Calculated properties

With a mean-field microkinetic model on r2SCAN+rVV10//rev-vdW-DF2 (worse than guessing on published processes), we obtain for thermal ALD of Ru on Ru(10-15) from Ru(dmpd)2, then O3, then H2 (doses: 10 Pa for 2 s then 100 Pa for 10 s then 100 Pa for 10 s, with 5 s purges, dmpd: 2,4-dimethylpentadienyl) (remark: this model missed its lab check; every site acts as a step edge in the model; the precursor already loosens a ligand as it lands; the model has no sink for the precursor's carbon, so any that stays limits growth; self-limited growth) a net Ru growth per cycle (200 °C) of 5.9 atoms/nm², a net Ru growth per cycle (300 °C) of 4.1 atoms/nm² and a net Ru growth per cycle (400 °C) of 2.2 atoms/nm².